Simulation summary

formula, space group, case, theory, remark, "b(⁹¹Zr) (axial hf coupling, A∥ = a + 2b) [MHz]"
monoclinic ZrO2, P21/c, "Os on Zr's site, charge +2, spin 1, about C1 symmetry, nucleus: Zr with 7 O at 2.04 to 2.27 Å, 3.46 Å from the atom with the most spin", HSE06, hardly checked against measurements for such a metal; the isotropic part lacks core polarization, -1.01
hafnium zirconate, Pc, "defect pair of a substitutional La impurity at the Zr site and a substitutional Ta impurity at the Hf site, polar orthorhombic phase, Hf and Zr in alternate (001) planes, charge +1, spin 1/2, about C1 symmetry, nucleus: Zr with 7 O at 2.02 to 2.27 Å, 2.12 Å from the atom with the most spin", DD-PBE0 on HSE06 geometries, "a lower, rearranged state exists; the isotropic part lacks core polarization", -0.86